Computed values

[HSE06 on r²SCAN geometries] amorphous InGaZnO_x (In/Ga/Zn molar ratio 1/4/1), Ga atom (bonded to 4 O; 3.86 Å from the defect) at interstitial H (charge -1; as H on metal; nearest metals In at 1.9 Å, In at 2.0 Å, Zn at 2.8 Å, In at 2.9 Å and Ga at 3.2 Å) (remark: such values missed their lab check; a learned potential made the glass; usually not the lowest form at this charge): quadrupole coupling C_Q of ⁷¹Ga = 16.3 MHz
[r²SCAN] hexagonal GaN, Sb-on-N substitution (Sb_N), M_tot = 1 μ_B at q = +3, M_tot = 2 μ_B at q = +2 (remark: the spin is unsure; a lower electronic state was found; one charge would lose its carrier to a band; such values missed their lab check): effective phonon energy (charge +3, along the +3/+2 configuration coordinate) = 22 meV, relaxation energy (charge +2, from the geometry of charge +3) = 1.81 eV, Huang Rhys factor (charge +2, from the geometry of charge +3) = 64, effective phonon energy (charge +2, along the +3/+2 configuration coordinate) = 27 meV, emission width at 0 K (electron capture at charge +3) = 0.41 eV